## Ti2Mo2CN (space group Imm2), (010) surface, 4.2 Å film
r2SCAN meta-GGA results
γ$_{surf}$: 2.00 J/m²

## MoNbTaP$_{3}$ (010) (space group Cm), d$_{slab}$ = 4.9 Å
PET-OMat-S (machine-learned potential) results
γ$_{surf}$: 2.05 J/m²

## SrSbAsO6 (space group P312), (11-20) surface, 7.7 Å film
DFT (PBEsol) results
γ$_{surf}$: 1.08 J/m²

## TiMn$_{2}$S$_{4}$ (010) (space group Cm), d$_{slab}$ = 4.8 Å
DFT (PBEsol) results
γ$_{surf}$: 0.88 J/m²